{"compound": "Pt11Al5", "space_group": "No. 10", "system": "neutral vacant Pt site (site 1 of 7), Pt-rich environment, 32 atoms per supercell", "method": "PET-OMAD-S (machine-learned potential)", "defect formation energy [eV]": 1.74}
{"compound": "SrAu10Zn2", "space_group": "No. 2", "system": "neutral Zn-on-Au antisite (site 2 of 6), supercell size: 26 atoms, reference: pure elements", "method": "DFT (LDA)", "remark": "doubtful: it includes the strain energy of another functional's geometry", "defect formation energy [eV]": -0.37}
{"compound": "PdCu5Zn6", "space_group": "No. 65", "system": "neutral C interstitial, supercell size: 36 atoms, reference: pure elements", "method": "PET-OMat-S (machine-learned potential)", "defect formation energy [eV]": 2.61}
{"compound": "ordered ScHf0.5Zr2Ti0.5", "space_group": "No. 123", "system": "neutral O interstitial, supercell size: 32 atoms, reference: pure elements", "method": "DFT-PBEsol", "defect formation energy [eV]": -5.90}